First-principles data

Task: estimate the r2SCAN+rVV10 result for Ta<sub>2</sub>SeS<sub>3</sub> in No. 187.
Answer: ρλ figure of merit along the worst transport axis 125 ×10⁻¹⁶ Ω m² and degree of spin polarization of the current 13 %